First-principles data

Within GGA-PBEsol, a nanosheet of SnSeTe (at the lattice parameters of WSeTe) is found to have a mean distance to the nearest neighbour of 2.965 Å, a height between the outermost atoms of 5.005 Å and a mean distance from the Sn site to its 6 nearest neighbours of 3.070 Å.
MoHfTe4 (P-6m2) (at the lattice parameters of TiMoTe4) was studied in rev-vdW-DF2, where its mean distance to the nearest neighbour equals 2.797 Å and its mean distance from the Hf site to its 6 nearest neighbours equals 2.850 Å.
ZnMg2CdO4 (Pm) (+1.12% [010]/[001] shear strain) was studied in GGA-PBEsol, where its mean distance to the nearest neighbour equals 1.989 Å, its shortest distance from O to its first shell of neighbours equals 1.929 Å and its longest distance from O to its first shell of neighbours equals 2.213 Å.
GeTiO4 (F-43m) (at the lattice parameters of GeSiO4) was studied in GGA-PBEsol, where its mean distance to the nearest neighbour equals 1.646 Å and its mean distance from the Ti site to its 4 nearest neighbours equals 1.690 Å.